First-principles data

AlH$_{2}$⁻ formation by electron attachment to gas-phase AlH$_{2}$Br with loss of a neutral bromine atom by B2GP-PLYP-D3(BJ)//ωB97X-D3(BJ) (remark: not checked against measurements) → thermochemical threshold energy at 0 K 3.47 eV
the aqueous cleavage of the B-F bond of [B(OH)2F-F]⁻ by water (helped by HF), 3 further explicit waters, etchant at 1 mol/L, dissociative path by DLPNO-CCSD(T)/CBS//B3LYP-D4 plus ωB97M-V/SMD solvation (remark: this method missed its lab check) → Gibbs energy of the reactant complex relative to the separated reactants (25 °C) 16.5 kJ/mol, Gibbs energy of the first transition state relative to the separated reactants (B-F breaks and H transfer, 25 °C) 70.1 kJ/mol, Gibbs energy of the intermediate relative to the separated reactants (with the bond broken and nothing in its place, 25 °C) 39.7 kJ/mol, Gibbs energy of the second transition state relative to the separated reactants (B-O forms and H transfer, 25 °C) 52.6 kJ/mol, Gibbs energy of the product complex relative to the separated reactants (25 °C) 42.5 kJ/mol
gas-phase dissociative electron attachment e⁻ + GaMe2I → GaMeI⁻ + CH3 by B2GP-PLYP-D3(BJ)//ωB97X-D3(BJ) (remark: not checked against measurements) → thermochemical threshold energy at 0 K 1.05 eV
amorphous indium zinc oxide with an atomic In:Zn ratio of 1:1, O atom (neighbours Zn at 1.96 Å (which has 4 O), Zn at 2.09 Å (4 O), In at 2.20 Å (6 O), In at 2.40 Å (6 O); H at 2.23 Å; 2.23 Å from the defect) at interstitial H (charge 0; as H on metal; nearest metals Zn at 1.7 Å, Zn at 1.9 Å, Zn at 2.5 Å, Zn at 3.1 Å and Zn at 3.1 Å) by LAK on r2SCAN geometries (remark: a learned potential made the glass; the structure isn't a minimum in HSE06; this form is never the stable one in HSE06) → net s spin on the atom (in its PAW sphere) 0.007 electrons, net p spin on the atom (in its PAW sphere) 0.120 electrons
isolated neutral Co–Pd atom pair, lowest electronic state found, interaction energy divided by the bare nuclear Coulomb repulsion by scalar-relativistic r2SCAN (remark: not checked against measurements) → screening function (0.7 Å apart) 0.0219, screening function (0.8 Å apart) 0.0144
amorphous In-Ga-Zn-O (In:Ga:Zn = 4:1:1), O atom (of a hydroxyl; neighbours In at 2.07 Å (which has 5 O), In at 2.16 Å (6 O); H at 0.999 Å; 1.0 Å from the defect) at interstitial H (charge +1; as a hydroxyl; nearest metals In at 2.7 Å, In at 2.8 Å, In at 2.9 Å, In at 3.0 Å and In at 3.1 Å), 1 eV broadening, energies calibrated against the measured ZnO peak by r2SCAN with a full core hole (remark: such values missed their lab check; a learned potential made the glass; includes a lasting rearrangement of the glass) → onset of the O K-edge absorption (where the cross-section reaches 0.25 Mb) 533.24 eV, centroid of the O K-edge absorption (over 528 to 548 eV) 539.33 eV, peak energy of the O K-edge absorption (1st of 2 peaks) 534.7 eV, peak energy of the O K-edge absorption (2nd of 2 peaks) 539.7 eV
an adlayer of N(CH3)2 on Si-terminated C54-TiSi2(111), 1.36 nm² cell by optB88-vdW//rev-vdW-DF2 (remark: not checked against measurements) → mean formation energy per adsorbate (0.7 per nm², against CH4(g), NH3(g) and H2(g)) 0.92 eV, mean formation energy per adsorbate (2.2 per nm², against CH4(g), NH3(g) and H2(g)) 0.88 eV, mean formation energy per adsorbate (2.9 per nm², against CH4(g), NH3(g) and H2(g)) 0.92 eV, mean formation energy per adsorbate (3.7 per nm², against CH4(g), NH3(g) and H2(g)) 0.99 eV, mean formation energy per adsorbate (5.1 per nm², against CH4(g), NH3(g) and H2(g)) 1.21 eV
amorphous In-Ga-Zn-O (In:Ga:Zn = 1:3:2), O atom (bonded to 1 In, 1 Ga and 1 Zn; 2.73 Å from the defect) at an O vacancy holding one H (charge -1; as H on metal; the missing O was bonded to 1 In, 1 Ga and 1 Zn; nearest metals Zn at 1.5 Å, Ga at 1.6 Å, In at 2.4 Å, Ga at 3.1 Å and Zn at 3.3 Å) by HSE06 on r2SCAN geometries (remark: such values missed their lab check; a learned potential made the glass; the structure isn't a minimum in HSE06; metals trap two of the electrons, and in HSE06 such forms are almost never as stable as charge +1) → quadrupole coupling C_Q of ¹⁷O 4.25 MHz
amorphous indium zinc oxide with an atomic In:Zn ratio of 2:1, O atom (neighbours In at 2.08 Å (which has 6 O), In at 2.10 Å (5 O), In at 2.23 Å (3 O); 2.43 Å from the defect) at an O vacancy holding one H (charge -1; as H on metal; the missing O was bonded to 3 In; nearest metals In at 1.5 Å, In at 2.1 Å, In at 2.4 Å, Zn at 2.4 Å and In at 3.6 Å) by r2SCAN ΔSCF (remark: not checked against measurements; a learned potential made the glass; it may ionize in a larger cell; metals trap two of the electrons, and in HSE06 such forms are almost never as stable as charge +1; includes a lasting rearrangement of the glass; without the cell's charged background, about 0.2 eV higher per unit of positive charge) → core-level O 1s binding-energy shift (relative to its element's mean in the defect-free film) -0.68 eV
Ru(0001) fully covered with fcc-site H, Ti atom (in C8H25N4Ti, which has no bond to the surface; bonded to 4 N) of reacted Ti(NMe2)4 (turned into C8H25N4Ti (with H from the slab, with no bond to the surface)), adsorbed at an areal density of 0.99/nm² by r2SCAN on r2SCAN+rVV10 geometries (remark: other products may be lower) → Bader charge of Ti (ground state) 1.99 e
amorphous SiO$_{2}$ with 4.1 OH/nm², inhibitor layer of 1-hexyne (bound by BuCCH + H* → C6H11*), 1.45 nm² supercell by ωB97M-V//r2SCAN+rVV10 (remark: r2SCAN+rVV10 missed its lab check on layers' densities and losses; one patch of a glass that a learned potential made; the slab has a lower form; this layer may not form) → reaction energy per added molecule (from 0 to 0.7 per nm²) -1.85 eV, reaction energy per added molecule (from 0.7 to 1.4 per nm²) -1.54 eV, reaction energy per added molecule (from 1.4 to 2.1 per nm²) -1.76 eV, reaction energy per added molecule (from 2.1 to 2.8 per nm²) -1.60 eV, reaction energy per added molecule (from 2.8 to 3.4 per nm²) -1.55 eV, reaction energy per added molecule (from 3.4 to 4.1 per nm²) -1.08 eV
Cu self-adatom on Cu(111) in the presence of 0.25 ML O by transition-state theory on PBEsol with r2SCAN+rVV10's prefactor (remark: not checked against measurements; the added element's arrangement is assumed) → rate per path of hopping in the easiest direction (25 °C) 0.0011 s⁻¹, rate per path of hopping in the easiest direction (100 °C) 1.7 s⁻¹, rate per path of hopping in the easiest direction (250 °C) 7400 s⁻¹, rate per path of hopping in the easiest direction (400 °C) 770000 s⁻¹
diffusion of the Si self-interstitial along the coincidence interface of B20 CoSi(001) with Ti-terminated TiN(111), matched at 6:15 surface cells, rotated by 0°, TiN strained by 1.5% and -2.4% by PBEsol (remark: the same calculation in r2SCAN missed its lab check; an idealized interface; not relaxed in its magnetic state; the defect's lowest form includes an antisite, and might come apart; the interface was relaxed in a higher electronic state) → segregation energy from the same defect in bulk CoSi (negative if bound) -4.65 eV
CH$_{3}$CH$_{2}$C adsorbate on Ir(111) by r2SCAN+rVV10//rev-vdW-DF2 (remark: the same calculation in rev-vdW-DF2 missed its lab check) → formation energy (against CH4(g) and H2(g)) 1.29 eV
S substituting for Al at the coincidence interface of RuAl(110) with Ti-terminated TiN(111), one solute atom per 1.64 nm², matched at 13:21 surface cells, rotated by 11.3°, TiN strained by 1.7% and -1.2% by RPBE (remark: the same calculation in r2SCAN missed its lab check; an idealized interface, with no sites tried inside the TiN; the conductor would break within itself first) → Rice-Wang change in the work of separation per solute atom (negative if embrittling) (solute on the RuAl fracture surface) -0.26 eV
amorphous In-Ga-Zn oxide (In:Ga:Zn = 4:2:3), O atom (bonded to 3 In and 1 Zn; 3.62 Å from the defect) at an O vacancy (charge +2; the missing O was bonded to 3 In and 1 Ga; nearest metals In at 2.0 Å, In at 2.4 Å, In at 2.7 Å, Ga at 2.9 Å and In at 3.2 Å) by LAK on r2SCAN geometries (remark: such values missed their lab check; a learned potential made the glass) → quadrupole coupling C_Q of ¹⁷O -1.75 MHz
2H-aluminum nitride, B–vacancy defect pair (BAl–VAl), charge -3, atom: N with 1 B at 1.50 Å and 2 Al at 1.84 to 1.85 Å, 1.5 Å from the defect by r2SCAN ΔSCF (remark: such values missed their lab check) → core-level N 1s binding-energy shift (relative to the perfect crystal) -2.50 eV, initial-state part of the N 1s shift (relative to the perfect crystal) -2.44 eV, final-state (screening) part of the N 1s shift (relative to the perfect crystal) -0.06 eV
amorphous In-Ga-Zn-O (In:Ga:Zn = 2:1:3), Zn atom (bonded to 4 O; to 3 O without the defect; 2.22 Å from the defect) at an O vacancy (charge +2; the missing O was bonded to 1 In and 2 Zn; nearest metals Zn at 2.2 Å, Zn at 2.3 Å, In at 2.4 Å, Zn at 3.1 Å and In at 3.1 Å) by HSE06 on r2SCAN geometries (remark: such values missed their lab check; a learned potential made the glass; the sign means little, as η is near 1) → quadrupole coupling C_Q of ⁶⁷Zn -27.8 MHz
alpha-Al2O3 [R-3c], interstitial H next to interstitial O, charge 0, spin 1/2, about C1 symmetry, nucleus: Al with 6 O at 1.84 to 2.06 Å, 1.89 Å from the atom with the most spin by r2SCAN on HSE06 geometries (remark: this charge is never the stable one; the isotropic part lacks core polarization) → isotropic ²⁷Al hyperfine coupling a -13.1 MHz, axial ²⁷Al hyperfine coupling b (A∥ = a + 2b) 0.73 MHz
diamond cubic silicon, B–Si defect pair (B$_{Si}$–Si$_{i}$), charge 0, spin 1/2, about Cs symmetry, nucleus: Si with 4 Si at 2.33 to 2.36 Å, 3.25 Å from the atom with the most spin by DD-PBE0 on HSE06 geometries (remark: this charge is never the stable one; the isotropic part lacks core polarization) → isotropic ²⁹Si hyperfine coupling a -68.2 MHz, axial ²⁹Si hyperfine coupling b (A∥ = a + 2b) -16.6 MHz
the gas-phase ion-pair formation e⁻ + (CH2SiH3)2 → SiH3CH2CH2⁺ + SiH3⁻ + e⁻, parent molecule: 1,4-disilabutane by CCSD(T)//ωB97X-D3(BJ) (remark: not checked against measurements) → thermochemical threshold energy at 0 K 9.15 eV
isolated Ta atom on substrate-free 1H-WS$_{2}$ single layer with a same-side S vacancy pair on nearest-neighbour sites of the upper face, adatom arriving from the upper side, at its relaxed position, 79-atom periodic layer by r2SCAN+rVV10 → highest filled level relative to the vacuum (on the atom's side) -4.88 eV, lowest empty level relative to the vacuum (on the atom's side) -4.38 eV
gaseous CaBr2⁺, doublet, cation of: calcium dibromide by ωB97X-D3(BJ) → zero-point energy 0.043 eV
gaseous SiHCl3, name: trichlorosilane (TCS) by ωB97M-V without VV10//ωB97X-D3(BJ) → dipole moment 0.79 D, mean static electronic polarizability 9.76 Å³